Ba2Mg4In3Ga (space group C222), Sn substituting for In (5-fold site), 1 in 9 by SOGGA -> density of states within about 0.4 eV of the Fermi level 0.579 states/eV per atom
BaYB12 (space group Fm-3m), neutral boron vacancy defect, 56-atom cell by MS0 -> density of states within about 0.4 eV of the Fermi level 0.092 states/eV per atom